According to transition-state theory on optB88-vdW//r²SCAN+rVV10 (no better than guessing on published processes), the initial uptake of MoCl5 after the inhibitor methanethiol (100 Pa; a layer with a one-molecule gap in each cell wherever it stays) on bare TiN(100) versus amorphous SiO2 with 4.1 OH per nm² (precursor at 10 Pa) (remark: r2SCAN+rVV10 missed its lab check on sticking probabilities; first steps on ideal surfaces, not a film's selectivity; one patch of a glass that a learned potential made; the limits are for a further step that takes 1 s or no time; the slab has a lower form; this approach missed its lab check on selectivity; uptake on SiO2 may be too low; uptake on TiN(100) is rough) has a lower end of the estimated range of log10 of the TiN(100) versus SiO₂ uptake-rate ratio at 400 °C of -3.5 and an upper limit of lg(R_TiN(100)/R_SiO₂) at T = 400 °C of 0.4.